Calculated properties

Crystal; Space group; Case; Theory; Softest optical mode frequency at q = 0 (negative if unstable) [cm⁻¹]
Al3 Ga2 P1 Sb4; No. 160; +3% shear strain between [0001] and [11-20]; GGA-PBEsol; 35.27